First-principles data

| Crystal | Symmetry | System | Method | Strain perpendicular to the (110) plane [%] |
|---|---|---|---|---|
| Al2Zr2TeSe | P4mm, No. 99 | ε_biax = +1% in the (110) plane | r2SCAN | -1.562 |
| Ti4CuAl | P4/mmm, No. 123 | ε_biax = +0.75% in the (110) plane | r2SCAN | -0.833 |
| TiAu2 | I4/mmm, No. 139 | ε_biax = -1.5% in the (110) plane | PBEsol | 0.914 |
| Os4FeGa5 | P4/mmm, No. 123 | ε_biax = -1.6% in the (110) plane | PBEsol | 1.277 |